Calculated properties

r²SCAN run on an extra Y atom in amorphous Zr2Al2O7, charge +3, mean over cells (remark: a learned potential made the glass) finished: QTAIM charge of Y at the transition state of migration = 2.19 e, transition-state total magnetic moment for migration = 0.0 Bohr magnetons, first-neighbor distance of Y at the saddle point for migration = 2.05 Å, strain energy of the glass at the transition state of migration = 8.32 eV
r2SCAN+rVV10 run on Si dangling-bond defect of the Si_2O≡Si type near the interface of SiO2 on Si(001), 1.2 Å into the Si from interface 1, total charge 0, reaction: Si-F + H2O → Si-OH + HF (remark: one path at one site in one model; not checked against measurements) finished: initial state (IS) energy with the noninteracting neutral passivated defect and H2O gas molecule as the reference = -0.64 eV, energy of the transition state with respect to a lone neutral passivated site and a free H2O molecule = 0.87 eV, FS energy vs. lone neutral passivated center and H2O(g) = -0.23 eV
PBEsol on HSE06 geometries run on wurtzite AlN in P63mc, Hf on Al's site next to Hf on Al's site, charge 0, spin 1, about Cs symmetry, nucleus: N with 2 Al at 1.80 to 1.85 Å and 2 Hf at 2.06 Å, 2.06 Å from the atom with the most spin (remark: the ground state is unsure) finished: ¹⁴N isotropic hyperfine coupling constant = 0.23 MHz, ¹⁴N anisotropic hyperfine constant b (A∥ = a + 2b) = 1.06 MHz, e²Qq/h (¹⁴N) = 0.56 MHz, net spin within the atom's Voronoi cell = 0.120 electrons
PBEsol at r2SCAN's lattice run on zinc-blende InP in F-43m, Si on In's site next to a vacancy of P, charge +1, Cs symmetry, local vibrational mode: the highest of 5 finished: ω_harm (64-site cell, 1 k-point) = 414 cm⁻¹
r2SCAN+rVV10 run on isolated slab with 6 metal-atom layers built from bulk P21/c ZrO2 in the (-111) orientation, bare, doped with 2 N for O and 1 O vacancy per 44 Å² cell, dopants in the second cation layer (remark: this method missed its lab check; includes a move of the O vacancy to the surface) finished: ΔE_seg referenced to the centre of the slab (negative favours segregation) = -0.496 eV per N
PBEsol run on α-cristobalite SiO2(101) surface with 4.9 single silanol groups per nm², band of the Si-O stretch of OH bonded to Si (mixed with the motion of the slab's own bonds; the lower in wavenumber of 2 such; 2 modes per cell) at the reacting site after the step O-H* + SiMe3(OMe) → O-SiMe2(OMe)* + CH4, 1.6 nm² cell (remark: such values missed their lab check in r2SCAN+rVV10; the product may have lower forms) finished: intensity-weighted average harmonic wavenumber = 917 cm⁻¹
RPBE//rev-vdW-DF2 run on Mo(cyclo[CCHCHCHCH])Cp adsorbed on Mo/Si-terminated tetragonal MoSi2(110) (remark: the same calculation in rev-vdW-DF2 missed its lab check; an adsorbate's ring lies on the surface, and has nearly left its metal) finished: formation energy relative to Mo(s), CH4(g) and H2(g) = 12.83 eV
r2SCAN on PBEsol geometries run on CoAl in Pm-3m, chemical (antisite) disorder, long-range order parameter 0.91, where 1 is ordered and 0 random, begun with parallel moments (remark: from only two cells; a cell was relaxed with other moments than it ended with; this functional tends to overestimate metals' moments) finished: Fermi-level DOS per atom = 0.34 states/(eV atom), per-atom energy increase over the pristine crystal = 0.070 eV atom⁻¹
r²SCAN run on anatase (TiO2), silver interstitial (Ag(i)), in the lowest form on its migration path (remark: the supercell may bias an open shell's anisotropy; not checked against measurements) finished: lowest principal value of the force dipole tensor at defect charge q = +2, Fermi level at the top of the valence band (positive when it dilates the crystal) = 11.1 eV, intermediate principal value of the elastic dipole tensor (positive = expansive) for charge state +2, Fermi level at the VBM = 17.4 eV, highest principal component of the elastic dipole tensor, P_max (charge state +2, Fermi level at the valence band maximum, positive for expansion of the host) = 17.4 eV
HSE06 (partly with r2SCAN force constants) + T-matrix run on alpha-Al2O3 in R-3c, Ce on Al's site, charge +1 (remark: not checked against measurements; the defect's scattering is probably a little low; a charged defect's resonance can depend on the cell's size) finished: ν_res, lowest resonant scattering frequency of phonons, sharp or broad, from phase shifts = 2.9 THz
r²SCAN run on BAs in F-43m, in biaxial tension in (110), equal strains in the plane, free along its normal finished: length of the most stretched B–As bond at 10% biaxial strain = 2.279 Å, length of the most stretched B–As bond at 12% biaxial strain = 2.328 Å, length of the most stretched B–As bond at 14% biaxial strain = 2.379 Å, length of the most stretched B–As bond at 16% biaxial strain = 2.435 Å, length of the most stretched B–As bond at 18% biaxial strain = 2.493 Å, length of the most stretched B–As bond at 20% biaxial strain = 2.558 Å
G0W0@ωB97X-D3(BJ)//ωB97X-D3(BJ) run on gaseous Al(NCO)3, name: tris(isocyanato)aluminium (remark: not checked against measurements) finished: binding energy of the occupied level numbered 2 from the HOMO, degenerate sets counted once = 11.8 eV, binding energy of the occupied level numbered 3 from the HOMO, degenerate sets counted once = 12.1 eV, binding energy of the occupied level numbered 4 from the HOMO, degenerate sets counted once = 12.4 eV, binding energy of the occupied level numbered 5 from the HOMO, degenerate sets counted once = 16.4 eV, binding energy of the occupied level numbered 6 from the HOMO, degenerate sets counted once = 17.3 eV, binding energy of the occupied level numbered 7 from the HOMO, degenerate sets counted once = 17.6 eV
r²SCAN run on Pca2₁ Hf0.5Zr0.5O2 with 6.25% Al on cation sites and 3.12% Cl on anion sites, stress-free, one quasi-random Hf15Zr15Al2O62Cl2 cell (remark: not checked against measurements) finished: average ion-clamped dielectric constant ε∞ = 4.77
LAK on r2SCAN geometries run on P63mc phase of GaN incorporating 2.7×10²¹ P atoms per cm³ in place of 6.25% of its N atoms, periodic array of neutral dopants, at the undoped r2SCAN lattice, no spin-orbit coupling (remark: not checked against measurements; the valence band edge is ill-defined) finished: calculated mean energy of the in-gap impurity band above the valence band maximum = 0.29 eV, calculated lowest energy of the dopant-induced band in the gap, referenced to the top of the valence band = -0.29 eV, calculated upper limit of the impurity-induced band of gap states above the valence band maximum (VBM) = 0.77 eV, occupancy of the in-gap impurity band = 100 %, fraction of the in-gap impurity band localized on P = 28 %, contribution of the atoms neighboring P to the in-gap impurity band = 24 %
rev-vdW-DF2 run on the reaction AlH2I* → AlH2* + I* on Al-terminated Ni2Al3(10-11) (remark: this method puts whole depositions too far uphill) finished: ΔE of reaction with adsorbates at infinite separation = -0.21 eV
r2SCAN+rVV10 run on isolated Co adatom on Al(111) with 25% Ti in the top layer (remark: the adatom is metastable, as it's lower once it enters or rearranges the surface; functionals disagree on its spin; the added element's arrangement is assumed) finished: shortest interatomic distance to Ti at the equilibrium adsorption site (lowest in energy) = 2.17 Å, Δz from the clean surface's topmost atom, at the most stable binding site = 1.44 Å, Hirshfeld spin moment (absolute value) of the adsorbed atom at its global-minimum adsorption site = 1.55 Bohr magnetons
r2SCAN+rVV10//rev-vdW-DF2 run on reaction H2O* + O* → 2 OH* on Si-terminated Mo3Si(110) precovered with 11.8 O per nm², 1.35 nm² cell (remark: the same calculation in rev-vdW-DF2 missed its lab check on clean surfaces' barriers; the surface itself rearranges; an adsorbed state may be short-lived; the layer has a lower arrangement that the search missed; the layer rearranges into a higher form than its reference, and a lower one may exist; a lower minimum lies just before the saddle; the top lies below the separated reactants or products) finished: reaction barrier referenced to the separately adsorbed reactants = -0.12 eV
LAK on r2SCAN geometries run on amorphous Ga-Zn oxide (Ga:Zn = 5:1), O atom (bonded to 3 Ga; 2.35 Å from the defect) at interstitial H (charge -1; as H on metal; nearest metals Zn at 1.7 Å, Ga at 1.7 Å, Ga at 2.6 Å, Ga at 2.6 Å and Ga at 3.3 Å) (remark: such values missed their lab check; a learned potential made the glass; usually not the lowest form at this charge) finished: ¹⁷O quadrupole coupling constant (C_Q) = 5.04 MHz
detailed balance with unit sticking on optB88-vdW//rev-vdW-DF2 run on CH3NH2 adsorbed on Si-terminated Mo5Si3(110) (remark: the same calculation in rev-vdW-DF2 missed its lab check on binding energies) finished: log10 of the desorption rate constant in s⁻¹ at 200 °C = 5.8, log10 of the desorption rate constant in s⁻¹ at 300 °C = 7.7, log10 of the desorption rate constant in s⁻¹ at 400 °C = 9.0
HSE06 ΔSCF on r2SCAN+rVV10 geometries run on bare (100)-oriented silicon surface with asymmetric dimers in a primitive (2×2) pattern, surface Si atom (bonded to 3 Si, and to Hf of the adsorbate; 0.1 Å below the adsorbate-free surface's top heavy atom; one of 2 alike) beside intact adsorbed Hf(NEtMe)4, coverage 0.42 per nm² (remark: its lab check passed, but had no case like this) finished: EB(Si 2p3/2) (adsorbate-free surface E_vac = 0, calibrated to one experimental line) = 103.49 eV, ΔBE(Si 2p3/2) vs. the substrate peak = -0.80 eV
RPBE on r2SCAN geometries run on tin interstitial in amorphous ZrB2, relaxed from the largest voids, mean over sites (remark: the same calculation in r2SCAN missed its lab check; a learned potential made the glass; other atoms move most in some hops; single hops understate the barrier to diffusion) finished: min Em (single hop) = 3.13 eV, insertion energy at the transition state of the easiest hop, with respect to bulk Sn = 5.08 eV
one-shot HSE06 on r2SCAN+rVV10 orbitals and geometries run on a free-standing (001) film of 6 cation layers cut from polar orthorhombic (Pca21) ZrO2, polar axis c, 1×2 cell, with 2 × (OH⁻ added on the positive face and H⁺ added on the negative face), doped with 1 Y for Zr and 1 interstitial H per 53 Å² cell, dopants in the middle layers (remark: not checked against measurements; sensitive to the arrangement of H; the k-mesh can miss a band edge) finished: ionization energy at the positive polar face = 7.42 eV, VBM depth below the vacuum level of the negative polar face = 6.59 eV, P+ surface electron affinity = 2.28 eV, electron affinity of the negative polar surface = 1.45 eV, calculated E_gap (counting any surface states) = 5.14 eV
PBEsol on r2SCAN+rVV10 geometries run on free-standing (001) slab of polar orthorhombic (Pca21) Hf0.5Zr0.5O2 with 6 cation layers, polar axis c, Hf and Zr in alternate planes, 1×2 cell, with 2 × (OH⁻ added on the positive face and H⁺ added on the negative face), doped with 2 In for Hf and 1 O vacancy per 53 Å² cell, dopants in the outermost cation layer at the polarization's negative face (remark: not checked against measurements; includes a lasting rearrangement of the host) finished: In solution energy with bixbyite In2O3 as the In source and monoclinic HfO2 as the sink = -0.228 eV per In
PBE0-D3(BJ)/SMD//B3LYP-D4 run on Ge-H bond cleavage of cluster GeH(SiH3)2-H (SiGe model) by OH⁻(aq) with N(CH3)4⁺(aq), 3 further explicit waters, etchant at 1 mol/L, its parts already together, direct path with no adduct (remark: this method missed its lab check) finished: reactant-complex free energy at 25 °C, referenced to the free reactants = 24.9 kJ/mol, relative Gibbs energy ΔG of the intermediate (bond cleaved, incoming group bound to the central atom, 25 °C, separated reactants as zero) = 108.3 kJ/mol, Gibbs free energy change from the isolated reactants to the second transition state (hydrogen transfer) at 25 °C = 108.4 kJ/mol, G_rel of the product complex (25 °C, reference: infinitely separated reactants) = 22.6 kJ/mol
DD-PBE0 on HSE06 geometries run on bixbyite In2O3 in Ia-3, complex formed by hafnium on the indium site and the indium vacancy (Hf(In)–V(In)), charge -1, spin 1/2, on the In site with 6 O at a mean 2.18 Å and the In site with 6 O at a mean 2.19 Å, about C1 symmetry, nucleus: Hf with 6 O at 1.97 to 2.24 Å, part of the defect, 5.39 Å from the atom with the most spin (remark: this charge is never the stable one; the isotropic part lacks core polarization) finished: ¹⁷⁷Hf isotropic hyperfine parameter a_iso = -0.03 MHz, ¹⁷⁷Hf anisotropic hyperfine parameter b (A∥ = a + 2b) = 0.02 MHz
r2SCAN on r2SCAN+rVV10 geometries run on bare Cu(111), O atom (bonded to C and Si; one of 2 alike) of intact adsorbed SiPh(OMe)3, coverage 0.67 per nm² (remark: the hole is probably overscreened in this small cell; a charge-transfer final state, so the main line may lie higher) finished: Bader charge of O with the core hole (hole charge included) = -0.80 e, change in adsorbate Bader electron population from the ground state to the core-hole state (overestimates electron transfer) = 0.56
PBEsol on HSE06 geometries run on monoclinic HfO2 in P21/c, La on Hf's site next to Nb on Hf's site, charge -1, spin 1/2, about C1 symmetry, nucleus: Nb with 7 O at 1.97 to 2.27 Å, part of the defect and with the most spin (remark: transition-metal guests' couplings missed their lab check; much of the isotropic part may be the PAW potential's error; the PAW potential put a test molecule's isotropic part far off; the orbital term is left out, and may be large) finished: ⁹³Nb Fermi contact hyperfine coupling a_iso = -143 MHz
r²SCAN run on AlP (F-43m) with Si replacing 1.56% of the Al atoms (3.8×10²⁰ cm⁻³), periodic array of neutral dopants, at the undoped r2SCAN lattice, no spin-orbit coupling (remark: not checked against measurements) finished: EF − E_CBM = 0.220 eV
PBE0-D3(BJ)//ωB97X-D3(BJ) run on gas-phase dissociative ionization e⁻ + TiCl3(Me-amd) → TiCl2(Me-amd) + Cl⁺ + 2 e⁻, Me-amd: N,N'-dimethylacetamidinato (remark: not checked against measurements) finished: thermodynamic energy threshold E_thr at 0 K = 16.30 eV
HSE06 ΔSCF run on Si2N2O/Si(001) interface, N atom (bonded to 3 Si at 1.69 to 1.83 Å; 3.5 Å from the defect's centre; 0.3 Å into the Si from the interface) at an N vacancy (charge +1; 3.2 Å into the amorphous Si2N2O from the interface) in a stack (remark: atoms' shifts narrowly missed their lab check; one small model of the interface; includes this model's interface dipole) finished: core-level shift (CLS) of N 1s from its mean binding energy inside the pristine (defect-free) amorphous Si2N2O = 0.67 eV
r2SCAN+rVV10 run on (0001)-oriented wurtzite Ga0.67Sc0.33N between short-circuited aluminum-terminated NiAl(001) electrodes, 8 cation planes thick, ordered alloy with zigzag chains of the rarer cation, CsCl-type NiAl strained to fit the film, abrupt single-domain model (remark: not checked against measurements) finished: polarisation along the film normal at mid-thickness as a proportion of its bulk value = 104 %
rev-vdW-DF2 run on N2H4 adsorbed on Mo(321) precovered with 2.4 (Cp) per nm², 1.67 nm² cell (remark: the layer has a lower arrangement that the search missed) finished: net adsorbate charge (Bader partitioning of the electron density) = -0.05 e, ΔΦ_ads = -0.21 eV, highest harmonic wavenumber of the adsorbate = 3342 cm⁻¹